{"compound": "W5Nb2", "space_group": "R-3m, no. 166", "system": "biaxial ε_∥ = -2%, (11-20) plane", "method": "MACE-MPA-0 (machine-learned potential)", "volume [Å³/atom]": 16.3}